NH$_2$⁻ + BF(NH$_2$) fragmentation channel in DEA to gaseous BF(NH$_2$)$_2$; B2GP-PLYP-D3(BJ)//ωB97X-D3(BJ) (remark: not checked against measurements); thermochemical threshold E$_{th}$(0 K) 4.86 eV
wurtzite GaN with Mg on 25% of the cation sites and W on 8.33% of the cation sites, stress-free, one quasi-random Ga32Mg12W4N48 cell; r2SCAN (remark: the same calculation in r2SCAN+rVV10 missed its lab check); ε∞ (E ⊥ c) 5.72; ε∞ (E ∥ c) 5.91
gaseous SnH2(NMe2)2, name: bis(dimethylamido)dihydridotin; ωB97M-V//ωB97X-D3(BJ) (remark: the ion is at best metastable); Sn 5p weight in the excess-electron MO of the relaxed anion 39 %; H 1s weight in the excess-electron MO of the relaxed anion 19 %; N 2p weight in the excess-electron MO of the relaxed anion 19 %; Sn 5s weight in the excess-electron MO of the relaxed anion 15 %; fraction of the relaxed anion's excess-electron orbital outside the occupied free-atom shells 5 %; excess-electron orbital RMS radius (optimised anion) 2.3 Å
the gas-phase reaction BH2(tBu) → BH2 + tBu; ωB97M-V//PBE0-D3(BJ) (remark: not checked against measurements); bond dissociation energy at 298 K (as an enthalpy) 406.2 kJ mol⁻¹; Gibbs energy change on reaction at 298 K and 1 bar 355 kJ mol⁻¹; Gibbs energy change on reaction at 500 K and 1 bar 320 kJ mol⁻¹; Gibbs energy change on reaction at 700 K and 1 bar 286 kJ mol⁻¹
SiCl$_2$I_ad → SiCl$_2$_ad + I_ad on RhSi(011) (MnP-type, Si-terminated, axes b < a < c); harmonic transition-state theory on optB88-vdW//rev-vdW-DF2 (remark: the same calculation in rev-vdW-DF2 missed its lab check on barriers); log₁₀ of the forward rate constant k$_f$ (s⁻¹) at 200 °C 12.1; log₁₀ of the forward rate constant k$_f$ (s⁻¹) at 300 °C 12.1; log₁₀ of the forward rate constant k$_f$ (s⁻¹) at 400 °C 12.1; base-10 logarithm of the per-site reverse rate constant in s⁻¹ at 300 °C and unit coverages 7.4
amorphous In-Zn-O with In:Zn = 1:1, O atom (bonded to 3 In and 1 Zn at 1.97 to 2.30 Å), defect-free, quenched sample 4; r2SCAN (remark: such values missed their lab check; a learned potential made the glass; the sign means little, as η is near 1); electric quadrupole coupling constant C_Q of the O-17 nucleus -1.81 MHz; EFG tensor asymmetry 1
electron-attachment-induced cleavage of vapor-phase ScCl$_3$(NH$_3$) into neutral ScCl$_2$(NH$_3$) and the atomic chlorine anion; CCSD(T)//ωB97X-D3(BJ) (remark: not checked against measurements); thermochemical threshold E$_{th}$(0 K) 1.96 eV
amorphous Ga$_2$O$_3$, O atom (bonded to 3 Ga at 1.87 to 1.94 Å), defect-free, quenched sample 3; r2SCAN (remark: such values missed their lab check; a learned potential made the glass); electric quadrupole coupling constant C_Q of the O-17 nucleus 6.67 MHz; EFG tensor asymmetry 0.10